Computed values

r2SCAN-D4//ωB97X-D3(BJ) run on the gas-phase dissociative ionization e⁻ + InMe3(NHMe2) → InMe3 + HNMe2⁺ + 2 e⁻ (remark: not checked against measurements) finished: thermochemical threshold energy at 0 K = 8.74 eV
B2GP-PLYP-D3(BJ)//ωB97X-D3(BJ) run on the gas-phase dissociative ionization e⁻ + Ni(OH)(acac) → Ni(OH) + acac⁺ (rearranged) + 2 e⁻, acac: acetylacetonato (remark: not checked against measurements; spin-contaminated; an electronic state is unsure) finished: thermochemical threshold energy at 0 K = 13.01 eV
PBE0-D3(BJ)//ωB97X-D3(BJ) run on gas-phase dissociative electron attachment e⁻ + Hdmae → (CH3)2NCH2CH2⁻ + OH, parent molecule: 2-dimethylaminoethanol (remark: not checked against measurements) finished: thermochemical threshold energy at 0 K = 3.87 eV
B2GP-PLYP-D3(BJ)//ωB97X-D3(BJ) run on EI fragmentation WO2(NH2) + e⁻ → [NH2]⁺ + WO2 + 2e⁻ (gas phase) (remark: not checked against measurements) finished: thermochemical threshold energy at 0 K = 15.74 eV